Simulation summary

With r²SCAN, we obtain for LiHgAs (Fddd) a calculated band-gap energy of 0.42 eV.
With r2SCAN+rVV10, we obtain for monoclinic KSrTaS4 (P21/m) a calculated band-gap energy of 2.77 eV.
Calculations on cubic Rb4KNp3O12 (Im-3m) with HSE yield a calculated band-gap energy of 2.86 eV.
Calculations on layered LiCoO2 (R-3m) with HSE yield a calculated band-gap energy of 4.23 eV.
Calculations on triclinic CsLi2Cu2Br6 (P-1) with r2SCAN+rVV10 yield a calculated band-gap energy of 0.00 eV.
Calculations on trigonal LiCrSnCl6 (P-31c) with HSE yield a calculated band-gap energy of 2.35 eV.
With HSE, we obtain for monoclinic Li2MgNpS4 (P2/m) a calculated band-gap energy of 2.52 eV.
Calculations on tetragonal Ba3V2O7 (I4/mmm) with GW (G0W0@HSE06) yield a calculated band-gap energy of 2.40 eV.
With HSE, we obtain for monoclinic Fe2CrBr8 (Cm) a calculated band-gap energy of 1.42 eV.
Calculations on C8H16CuN2O5 (Pmmn) with HSE yield a calculated band-gap energy of 3.50 eV.
In experiments on YCu2 (Imma), the band gap is 0 eV (a metal, no gap). Calculations on YCu2 (Imma) with r²SCAN yield a calculated band-gap energy of 0.00 eV.
With HSE, we obtain for trigonal Sr3Fe2SnO9 (P-3m1) a calculated band-gap energy of 0.00 eV.
With r²SCAN, we obtain for tetragonal Yb2NpO6 (P42/mnm) a calculated band-gap energy of 0.72 eV.
Calculations on monoclinic C8H10N2O3 (Cc) with HSE yield a calculated band-gap energy of 3.60 eV.
Calculations on hexagonal LaCeH2Cl4 (P-6m2) with HSE yield a calculated band-gap energy of 4.34 eV.
With r²SCAN, we obtain for HfTiCoIr (F-43m) a calculated band-gap energy of 0.00 eV.
With HSE, we obtain for cubic Ra2NiPaO6 (Fm-3m) a calculated band-gap energy of 0.00 eV.
Calculations on Tl2NiTiO6 (C2/m) with HSE yield a calculated band-gap energy of 1.68 eV.
Calculations on tetragonal K2Ca2SbP (P4mm) with HSE yield a calculated band-gap energy of 2.20 eV.
With HSE, we obtain for CoTa2S5 (Cmcm) a calculated band-gap energy of 0.25 eV.
Calculations on rhombohedral Pb3MgCl8 (R-3m) with r2SCAN+rVV10 yield a calculated band-gap energy of 3.54 eV.
With HSE, we obtain for cubic CsNpS3 (Pm-3m) a calculated band-gap energy of 0.00 eV.
Calculations on tetragonal CaAgInF6 (P42nm) with HSE yield a calculated band-gap energy of 4.01 eV.
Calculations on Sr2MnCrO6 (P4/mmm) with r2SCAN+U yield a calculated band-gap energy of 0.00 eV.
With HSE, we obtain for monoclinic Zn4MnO5 (Cm) a calculated band-gap energy of 1.91 eV.
With r2SCAN+rVV10, we obtain for triclinic C20H44N4NiO4P2S4 (P-1) a calculated band-gap energy of 1.86 eV.
With HSE, we obtain for Rb2BiHBr6 (Cm) a calculated band-gap energy of 3.90 eV.
With HSE, we obtain for C2H6N8O3 (P-1) a calculated band-gap energy of 2.96 eV.
With HSE, we obtain for monoclinic KSrPSe4 (P21/m) a calculated band-gap energy of 2.49 eV.
Calculations on monoclinic Rb3Cu2InF9 (C2/m) with HSE yield a calculated band-gap energy of 0.00 eV.
With HSE, we obtain for monoclinic Be2MnI8 (C2/m) a calculated band-gap energy of 0.00 eV.
Calculations on hexagonal Ti2BiN (P63/mmc) with r²SCAN yield a calculated band-gap energy of 0.00 eV.